Computed values

crystal	symmetry	case	theory	remark	result
triclinic BiInRb2IBr5	P1	in the K2InBiIBr5 lattice	GGA-PBEsol	-	mean nearest-neighbor separation 2.992 Å; average nearest-neighbor distance at the 6-coordinate Rb site 3.511 Å
monoclinic Ag5H4F	C2/m	in the Na5H4F lattice	r²SCAN	-	mean nearest-neighbor separation 1.879 Å; average nearest-neighbor distance at the 6-coordinate Ag site 2.408 Å
trigonal SnNbS2Se2	P-3m1	(0001) biaxial strain, ε∥ = +2.4%, ε⊥ = 0	r²SCAN+D3(BJ)	-	mean nearest-neighbor separation 2.605 Å; shortest bond length from Nb to its first coordination sphere 2.635 Å; maximum distance from Nb to its first-shell neighbors 2.635 Å
HfTi2Fe3Al6	Imm2	on the lattice of HfTi2Ru3Al6	r²SCAN	-	mean nearest-neighbor separation 2.634 Å; average nearest-neighbor distance at the 14-coordinate Fe site 2.855 Å
rhombohedral SnTe2	R-3m	in the ZrTe2 lattice	r²SCAN+D3(BJ)	-	mean nearest-neighbor separation 2.922 Å; average nearest-neighbor distance at the 6-coordinate Sn site 2.923 Å
trigonal Al3InP4	P3m1	sheared by +2.25% between the [0001] and [1-100] axes	r²SCAN	-	mean nearest-neighbor separation 2.391 Å; shortest bond length from In to its first coordination sphere 2.483 Å; maximum distance from In to its first-shell neighbors 2.555 Å
tetragonal Al3Ru2Ti	P4/mmm	in the TiCo2Al3 lattice	r²SCAN	-	mean nearest-neighbor separation 2.517 Å; average nearest-neighbor distance at the 8-coordinate Ru site 2.487 Å
tetragonal In5LiCa	P4/mmm	in the CaZnIn5 lattice	r²SCAN	-	mean nearest-neighbor separation 2.979 Å; average nearest-neighbor distance at the 8-coordinate Li site 2.864 Å
Ga4N3Sb	P3m1	on the lattice of Ga4N3As	r²SCAN	-	mean nearest-neighbor separation 2.001 Å; average nearest-neighbor distance at the 4-coordinate Sb site 2.535 Å
trigonal AlIn2N3	P-3m1	(0001) biaxial strain, ε∥ = +2.4%, ε⊥ = 0	r²SCAN	-	mean nearest-neighbor separation 2.240 Å; shortest bond length from N to its first coordination sphere 2.165 Å; maximum distance from N to its first-shell neighbors 2.344 Å
SnSiGe2	P-4m2	-2.25% biaxial strain in the (001) plane, other dimensions held	r²SCAN	-	mean nearest-neighbor separation 2.446 Å; shortest bond length from Si to its first coordination sphere 2.403 Å; maximum distance from Si to its first-shell neighbors 2.403 Å
cubic AuSr2	Fm-3m	in the Ba2Au lattice	r²SCAN	-	mean nearest-neighbor separation 3.434 Å; average nearest-neighbor distance at the 4-coordinate Sr site 3.434 Å
hexagonal GaTe	-	sheared by +1.8% between the [11-20] and [1-100] axes	r²SCAN+D3(BJ)	-	mean nearest-neighbor separation 2.541 Å; shortest bond length from Te to its first coordination sphere 2.658 Å; maximum distance from Te to its first-shell neighbors 2.670 Å
Y2Ir2Cu	Immm	on the lattice of Y2Ir2Ag	r²SCAN	-	mean nearest-neighbor separation 2.719 Å; average nearest-neighbor distance at the 4-coordinate Cu site 2.743 Å
rhombohedral LiH	R3m	(0001) biaxial strain, ε∥ = -4.5%, ε⊥ = 0	r²SCAN	-	mean nearest-neighbor separation 1.944 Å; shortest bond length from Li to its first coordination sphere 1.935 Å; maximum distance from Li to its first-shell neighbors 2.005 Å
monoclinic CdCu2SiSTe2Se	Cm	sheared by +1.2% between the [100] and [010] axes	HSE	-	mean nearest-neighbor separation 2.373 Å; shortest bond length from Cd to its first coordination sphere 2.659 Å; maximum distance from Cd to its first-shell neighbors 2.788 Å
triclinic Pb2Ag4S2Te3Se	P1	in the Ag4Sn2S2Te3Se lattice	GGA-PBEsol	-	mean nearest-neighbor separation 2.590 Å; average nearest-neighbor distance at the 4-coordinate Pb site 2.999 Å
α-Ti	P63/mmc	+3.6% shear strain between [0001] and [11-20]	r²SCAN	-	mean nearest-neighbor separation 2.829 Å; shortest bond length from Ti to its first coordination sphere 2.829 Å; maximum distance from Ti to its first-shell neighbors 2.936 Å
Au8SeF6	R-3	on the lattice of Au8SF6	r²SCAN	doubtful: two programs disagree under PBEsol	mean nearest-neighbor separation 2.177 Å; average nearest-neighbor distance at the 6-coordinate Se site 2.446 Å
CaIrO3-type MgSiO3	-	sheared by +2.25% between the [010] and [100] axes	HSE	-	mean nearest-neighbor separation 1.835 Å; shortest bond length from O to its first coordination sphere 1.788 Å; maximum distance from O to its first-shell neighbors 1.808 Å
rhombohedral ZnMgO2	R-3m	sheared by +1.8% between the [0001] and [11-20] axes	r²SCAN	-	mean nearest-neighbor separation 2.096 Å; shortest bond length from Zn to its first coordination sphere 2.118 Å; maximum distance from Zn to its first-shell neighbors 2.164 Å
orthorhombic GaSc2Y3N6	Cmmm	in the Y3Sc2InN6 lattice	HSE	-	mean nearest-neighbor separation 2.348 Å; average nearest-neighbor distance at the 6-coordinate Ga site 2.360 Å
triclinic Ga3Sb3Te4Se2	P-1	in the Ga3Bi3Te4Se2 lattice	GGA-PBEsol	-	mean nearest-neighbor separation 2.961 Å; average nearest-neighbor distance at the 6-coordinate Sb site 3.045 Å
trigonal Ir2Si3	P-3m1	in the Co2Si3 lattice	r²SCAN	-	mean nearest-neighbor separation 2.215 Å; average nearest-neighbor distance at the 11-coordinate Ir site 2.433 Å